DFT results

r2SCAN+rVV10 gives Sn5GeAs6 (No. 8) (remark: doubtful: it includes the strain energy of another functional's geometry) an enthalpy of mixing ΔH_mix from the C2/m end members GeAs and SnAs of 8.036 meV per atom. r2SCAN+rVV10 gives SnGe2As3 (No. 8) (remark: doubtful: it includes the strain energy of another functional's geometry) an enthalpy of mixing ΔH_mix from the C2/m end members GeAs and SnAs of 15.63 meV per atom. r2SCAN+rVV10 gives ordered Sn0.5Ge0.5As (No. 8) (remark: doubtful: it includes the strain energy of another functional's geometry) an enthalpy of mixing ΔH_mix from the C2/m end members GeAs and SnAs of 16.35 meV per atom.